## α-cristobalite SiO2(101) with 4.9 single silanols per nm², reaction O-SiH2(NHtBu)* + H2O + H2O → O-SiH2(OH)* + tBuNH2 + H2O (co-reactant's ligand exchange; following O-H* + SiH2(NHtBu)2 → O-SiH2(NHtBu)* + tBuNH2; the grafted Si is bonded to one O of the surface), 1.63 nm² cell
transition-state theory on HSE06-D3(BJ)//r²SCAN+rVV10 results
remark: r2SCAN+rVV10 missed its lab check on barriers; a higher saddle may lie on the way; a lower path may exist; the products lie above the transition state
log10(k/s⁻¹) from the adsorbed state at 100 °C: -0.9
log10(k/s⁻¹) from the adsorbed state at 200 °C: 1.6
log10(k/s⁻¹) from the adsorbed state at 300 °C: 3.3
log10(k/s⁻¹) from the adsorbed state at 400 °C: 4.4

## 2×1 reconstruction of the clean Si(001) surface, reaction SbH3(g) → SbH2* + H* (dissociative adsorption) at neighbouring atoms of two dimers in one row (bare Si and bare Si), periodic surface cell, 2.36 nm²
transition-state theory on HSE06-D3(BJ)//r²SCAN+rVV10 results
remark: r2SCAN+rVV10 missed its lab check on barriers; a state with two lone dangling bonds may have a lower, spin-polarized form
log10(k/s⁻¹) from the adsorbed state at 400 °C: 11.9
log10(k/s⁻¹) from the adsorbed state at 600 °C: 12.0
log10(k/s⁻¹) from the adsorbed state at 800 °C: 12.1
log10(k/s⁻¹) from the adsorbed state at 1000 °C: 12.1

## Si(110) with H termination away from the reaction site, reaction SiH3* → SiH* + H2(g) (elimination from an adsorbed fragment; the group's H leaves with one of its own H atoms) at two bonded surface atoms (Ge-SiH3 and Ge-H), periodic surface cell, 1.25 nm²
transition-state theory on HSE06-D3(BJ)//r²SCAN+rVV10 results
remark: not checked against measurements
log10 of k in 1/s for the activated step at a temperature of 400 °C: -2.1
log10 of k in 1/s for the activated step at a temperature of 600 °C: 1.5
log10 of k in 1/s for the activated step at a temperature of 800 °C: 3.7
log10 of k in 1/s for the activated step at a temperature of 1000 °C: 5.3